Simulation summary

pristine Si(001)(2×1), band of the twist of GeH2 bonded to Ge and Si (one mode per cell) at the reacting site after the step Ge2H6(g) → Ge2H5* + H* (at neighbouring atoms of two dimers in one row (bare Si and bare Si)), slab model with a cell area of 2.4 nm²; PBEsol (remark: not checked against measurements; the product may have lower forms); IR intensity per cell with the field normal to the surface: 0.0 km/mol